Computed values

Crystal & Symmetry & Method & Result \\
\hline
Y3Rh2Ge3 & Cmcm & r2SCAN & interband imaginary permittivity ε″ at 3 eV 11; interband imaginary permittivity ε″ at 5 eV 8.7 \\
La2Cu4Ge3Si & P-4m2 & r2SCAN & interband imaginary permittivity ε″ at 0.5 eV 62; interband imaginary permittivity ε″ at 0.75 eV 42; interband imaginary permittivity ε″ at 1 eV 23; interband imaginary permittivity ε″ at 1.25 eV 18; interband imaginary permittivity ε″ at 1.5 eV 14; interband imaginary permittivity ε″ at 2 eV 18 \\